We ran DFT-r2SCAN on an O atom (bonded to 2 In, 1 Ga and 1 Zn; 3.10 Å from the defect) at an O vacancy holding one H (charge -1; as H on metal; the missing O was bonded to 1 In, 1 Ga and 2 Zn; nearest metals Zn at 1.7 Å, Ga at 2.0 Å, Zn at 2.3 Å, In at 2.5 Å and Zn at 3.2 Å) in low-density a-InGaZnO$_4$ (ρ = 4.75 g/cm³) (remark: such values missed their lab check; a learned potential made the glass; it may ionize in a larger cell; metals trap two of the electrons, and in HSE06 such forms are almost never as stable as charge +1) and found that its ¹⁷O quadrupolar coupling constant C_Q is -2.62 MHz and its quadrupolar asymmetry is 0.55.